Computed values

## Ca2CuSi in Amm2, orthorhombic
OFR2 results
energy of formation: -0.34 eV/atom

## MgBeZnSe3 in P3m1, trigonal
HSE06 results
energy of formation: -1.00 eV/atom

## Mg3SnSe4 in I-42m, tetragonal
PET-OMAD-S (machine-learned potential) results
energy of formation: -0.91 eV/atom

## Mo2TaNbC4 in Pmmm
HSE06 results
energy of formation: -0.26 eV/atom

## Ca3In2Ga in Cmmm
PBEsol results
energy of formation: -0.48 eV/atom

## W4AuSnC2 in P-6m2, hexagonal
r2SCAN+SOC results
energy of formation: 0.29 eV/atom

## Rb2CaBr2I2 in I4/mmm
r2SCAN results
energy of formation: -2.11 eV/atom

## Ti4SSe7 in P3m1, trigonal
rVV10 results
energy of formation: -1.13 eV/atom

## VCrNi8 in P4/m
LDA results
energy of formation: -0.12 eV/atom

## Na4CdN2 in R-3m, rhombohedral
HSE06 results
remark: doubtful: it includes the strain energy of another functional's geometry
energy of formation: 0.23 eV/atom

## SrCa2PbTeSe3 in Pm, monoclinic
r2SCAN results
energy of formation: -1.81 eV/atom

## Mo4AlGeC2 in P-6m2
LDA results
energy of formation: -0.19 eV/atom

## NaFeO6Cl in P312
HSE06 results
energy of formation: -0.31 eV/atom

## Mo3IrPt2 in P4/mmm, tetragonal
HSE06 results
remark: doubtful: it includes the strain energy of another functional's geometry
energy of formation: -0.32 eV/atom

## BaCa2F6 in Immm, orthorhombic
PBEsol results
energy of formation: -3.89 eV/atom

## Mo4IrRh3 in I4/mmm
revTPSS results
remark: doubtful: it includes the strain energy of another functional's geometry
energy of formation: -0.22 eV/atom

## BaAg2 in P6/mmm, hexagonal
LDA results
energy of formation: -0.23 eV/atom

## LiLuZn in P-62m, hexagonal
AM05 results
remark: doubtful: it includes the strain energy of another functional's geometry
energy of formation: -0.12 eV/atom

## Y3PdZn2 in P4/mmm, tetragonal
PET-OMat-S (machine-learned potential) results
energy of formation: -0.56 eV/atom

## Na4HgSb2 in R-3m, rhombohedral
PET-OMAD-S+D3(BJ) (machine-learned potential) results
energy of formation: -0.31 eV/atom

## PbCdSnS3 in P3m1, trigonal
vdW-DF-cx results
remark: doubtful: it includes the strain energy of another functional's geometry
energy of formation: -0.75 eV/atom

## Ca3Sc2Os in P4/mmm, tetragonal
PBEsol results
energy of formation: -0.07 eV/atom

## Pb3ZnSeTe3 in Amm2, orthorhombic
r2SCAN results
energy of formation: -0.48 eV/atom

## AlNbO4 in I41md, tetragonal
r2SCAN results
energy of formation: -3.04 eV/atom